Q: What does PBEsol give for SrNiZnGe₂ (space group No. 107)?
A: The cell volume per atom is 19 Å3/atom.

Task: estimate the LDA result for LaAg₂SnGe (space group No. 107).
Answer: cell volume per atom 21 Å3/atom